Crystal; System; Functional; Remark; Result
HCl* → Cl* + H* on Si-terminated NbSi2(10-12) with 9.1 Cl/nm² preadsorbed; slab cell with a surface area of 1.53 nm²; RPBE//rev-vdW-DF2; "the layer has a lower arrangement that the search missed; the surface itself rearranges; counts from the reactant's rearranged layer; the search may have missed a lower arrangement of the layer; may include a further rebuilding of the surface"; E_TS − E(gas-phase reactant) 1.46 eV
the reaction SiH4* → SiH3* + H* on Si-terminated tetragonal MoSi2(112) precovered with 4.8 Cl per nm²; 1.24 nm² cell; r2SCAN+rVV10//rev-vdW-DF2; "the same calculation in rev-vdW-DF2 missed its lab check on clean surfaces' barriers; the saddle has no imaginary mode on a rigid slab; any barrier to entering the layer is left out"; E_TS − E(gas-phase reactant) -0.09 eV
the reaction RuCl2(CO)3* → RuCl2(CO)2* + CO* on Ru/Si-terminated CsCl-type RuSi(110) precovered with 16.5 Ru per nm²; 0.97 nm² cell; r2SCAN+rVV10//rev-vdW-DF2; "the same calculation in rev-vdW-DF2 missed its lab check on clean surfaces' barriers; the surface itself rearranges; the program warned about an electronic state"; "E_TS − E(gas-phase reactant) -6.46 eV; E_TS(covered) − E_TS(clean), both relative to the gas phase -3.57 eV"
reaction Ru(PhEt)(chd)* → Ru(chd)* + PhEt* on Ru(0001) precovered with 7.5 O per nm²; 1.59 nm² cell, PhEt: ethylbenzene, chd: 1,3-cyclohexadiene; optB88-vdW//rev-vdW-DF2; "the same calculation in rev-vdW-DF2 missed its lab check on clean surfaces' barriers; any barrier to entering the layer is left out"; E_TS − E(gas-phase reactant) -0.28 eV
Co(CO)3(NO)* dissociation to Co(CO)2(NO)* and CO* on Co–Si-terminated CoSi(100) with an adlayer of 20.5 Co atoms nm⁻²; slab cell with a surface area of 1.17 nm²; RPBE//rev-vdW-DF2; -; E_TS − E(gas-phase reactant) -1.29 eV
the reaction CF3CHO* → CF3CO* + H* on Ir(111) precovered with 3.9 N per nm²; 1.03 nm² cell; RPBE//rev-vdW-DF2; any barrier to entering the layer is left out; E_TS − E(gas-phase reactant) 0.48 eV
the reaction Co(CH2CHCH2)(CO)3* → Co(CO)3* + CH2CHCH2* on Co(0001); -; optB88-vdW//rev-vdW-DF2; "the same calculation in rev-vdW-DF2 missed its lab check; it probably has a faster way to split"; E_TS − E(gas-phase reactant) -2.20 eV
MoF5* → MoF4* + F* on H-precovered, Si-terminated Mo3Si(110) (14.8 H/nm²); slab cell with a surface area of 1.35 nm²; rev-vdW-DF2; "this method missed its lab check on clean surfaces' barriers; the layer rearranges into a higher form than its reference, and a lower one may exist; further bonds break past the saddle"; "E_TS − E(gas-phase reactant) -2.24 eV; E_TS(covered) − E_TS(clean), both relative to the gas phase 0.45 eV"
*CH3OH → *CH2OH + *H on Mo(110) predosed with chlorine to 5.3 atoms nm⁻²; slab cell with a surface area of 1.12 nm²; rev-vdW-DF2; "this method missed its lab check on clean surfaces' barriers; the barrier may be too high, as the path starts above the reactants' lowest state; any barrier to entering the layer is left out"; E_TS − E(gas-phase reactant) 0.29 eV
RhCl(CO)2* → Rh(CO)2* + Cl* on Rh(211) precovered with 7.5 CH3/nm²; slab cell with a surface area of 1.07 nm²; r2SCAN+rVV10//rev-vdW-DF2; "the same calculation in rev-vdW-DF2 missed its lab check on clean surfaces' barriers; the barrier may be too high, as the path starts above the reactants' lowest state; the saddle has no imaginary mode on a rigid slab; the slab's lower magnetic state isn't used"; E_TS − E(gas-phase reactant) -2.20 eV
decomposition of SiH3N(CH3)2* to N(CH3)2* + SiH3* on t-WSi2(112) with Si termination and a precoverage of 9.6 CO/nm²; slab cell with a surface area of 1.24 nm²; r2SCAN+rVV10//rev-vdW-DF2; "the same calculation in rev-vdW-DF2 missed its lab check on clean surfaces' barriers; the layer has a lower arrangement that the search missed; the surface itself rearranges; counts from the reactant's rearranged layer; the top may be too high, as its layer is in a higher form than the reactant's; the search may have missed a lower arrangement of the layer; may include a further rebuilding of the surface; the layer is metastable"; E_TS − E(gas-phase reactant) 0.83 eV
dissociation of AlH(CH3)2* into AlH(CH3)* and CH3* on the Al-terminated Al3Ta(110) slab precovered by CH3O at 8.6 per nm²; slab cell with a surface area of 1.4 nm²; r2SCAN+rVV10//rev-vdW-DF2; "the same calculation in rev-vdW-DF2 missed its lab check on clean surfaces' barriers; the layer has a lower arrangement that the search missed; the surface itself rearranges; the layer rearranges into a higher form than its reference, and a lower one may exist; only an estimate, as no saddle converged"; E_TS − E(gas-phase reactant) 0.47 eV
bond cleavage in SiH3N(CH3)2* giving SiH2N(CH3)2* + H* on Si-terminated C54-TiSi2(111) after preadsorption of 13.2 F atoms nm⁻²; slab cell with a surface area of 1.36 nm²; RPBE//rev-vdW-DF2; "the layer has a lower arrangement that the search missed; the barrier may be too high, as the path starts above the reactants' lowest state; the surface itself rearranges; counts from the reactant's rearranged layer; the top may be too high, as its layer is in a higher form than the reactant's; the search may have missed a lower arrangement of the layer; may include a further rebuilding of the surface; the layer is metastable; any barrier to entering the layer is left out"; E_TS − E(gas-phase reactant) 0.78 eV
the reaction Zr(CH3O)(MeCp)2(CH3)* → Zr(CH3O)(MeCp)2* + CH3* on Al-terminated D023-ZrAl3(110); -; RPBE//rev-vdW-DF2; -; E_TS − E(gas-phase reactant) 0.80 eV
AlH(CH3)2* → AlH(CH3)* + CH3* on Al/Ni-terminated NiAl(110) with 22.4 Ni/nm² preadsorbed; slab cell with a surface area of 0.94 nm²; optB88-vdW//rev-vdW-DF2; "the same calculation in rev-vdW-DF2 missed its lab check on clean surfaces' barriers; the surface itself rearranges"; "E_TS − E(gas-phase reactant) -2.43 eV; E_TS(covered) − E_TS(clean), both relative to the gas phase -1.14 eV"
the reaction CuI* → Cu* + I* on Al-terminated θ-CuAl2(001) precovered with 15.7 Al per nm²; 1.46 nm² cell; r2SCAN+rVV10//rev-vdW-DF2; "the same calculation in rev-vdW-DF2 missed its lab check on clean surfaces' barriers; the surface itself rearranges"; "E_TS − E(gas-phase reactant) -3.91 eV; E_TS(covered) − E_TS(clean), both relative to the gas phase -0.53 eV"
decomposition of surface-bound IrF6 to surface-bound IrF5 and F on Si-terminated IrSi(011) (b < a < c) bearing an I precoverage of 7.6 per nm²; slab cell with a surface area of 1.57 nm²; r2SCAN+rVV10//rev-vdW-DF2; "the same calculation in rev-vdW-DF2 missed its lab check on clean surfaces' barriers; the layer rearranges into a higher form than its reference, and a lower one may exist; any barrier to entering the layer is left out"; E_TS − E(gas-phase reactant) -2.64 eV
the reaction SiH3Cl* → SiH3* + Cl* on Ni-terminated δ-Ni2Si(100) (axes b < a < c) precovered with 2.9 PF3 per nm²; 1.05 nm² cell; RPBE//rev-vdW-DF2; "the barrier may be too high, as the path starts above the reactants' lowest state; the layer rearranges into a higher form than its reference, and a lower one may exist"; "E_TS − E(gas-phase reactant) 0.11 eV; E_TS(covered) − E_TS(clean), both relative to the gas phase 0.51 eV"
reaction Pt(CH3)3(Cp)* → Pt(CH3)3* + (Cp)* on Si-terminated PtSi(011) (axes b < a < c) precovered with 5.7 I per nm²; slab cell with a surface area of 1.58 nm²; RPBE//rev-vdW-DF2; "the surface itself rearranges; the layer rearranges into a higher form than its reference, and a lower one may exist"; E_TS − E(gas-phase reactant) 2.50 eV
dissociation of Co(CO)4* into Co(CO)3* and CO* on the Si-terminated CoSi2(111) slab precovered by CH3 at 5.4 per nm²; slab cell with a surface area of 1.12 nm²; optB88-vdW//rev-vdW-DF2; "the same calculation in rev-vdW-DF2 missed its lab check on clean surfaces' barriers; the surface itself rearranges; any barrier to entering the layer is left out; only an estimate, as no saddle converged"; E_TS − E(gas-phase reactant) -1.66 eV
HCl* → Cl* + H* on Si-terminated TaSi2(10-12) with 9.2 Cl/nm² preadsorbed; slab cell with a surface area of 1.53 nm²; RPBE//rev-vdW-DF2; "the layer has a lower arrangement that the search missed; the surface itself rearranges; the layer rearranges into a higher form than its reference, and a lower one may exist; may include a further rebuilding of the surface; the layer is metastable"; "E_TS − E(gas-phase reactant) 2.00 eV; E_TS(covered) − E_TS(clean), both relative to the gas phase 1.81 eV"
reaction AlCpI2* → AlCpI* + I* on Al-terminated Ni2Al3(10-11); -; rev-vdW-DF2; this method missed its lab check; E_TS − E(gas-phase reactant) -2.71 eV
cleavage of AlI3* into AlI2* + I* on an Al3Ti(110) slab terminated by Al and pre-covered by 3.6 CH3CH(CH3)O per nm²; slab cell with a surface area of 1.4 nm²; rev-vdW-DF2; "this method missed its lab check on clean surfaces' barriers; the saddle has no imaginary mode on a rigid slab; the layer rearranges into a higher form than its reference, and a lower one may exist; any barrier to entering the layer is left out"; E_TS − E(gas-phase reactant) -0.98 eV
TiF4(ads) → TiF3(ads) + F(ads) on Ti5Si3(0001) with mixed Si/Ti termination; -; r2SCAN+rVV10//rev-vdW-DF2; "the same calculation in rev-vdW-DF2 missed its lab check; the saddle has no imaginary mode on a rigid slab; run without spin, with rev-vdW-DF2's change with spin added; the program warned about an electronic state"; E_TS − E(gas-phase reactant) -2.76 eV